We ran HSE06+D3 on AlS in P63/mmc and found that its formation energy from the elements is -0.97 eV atom⁻¹.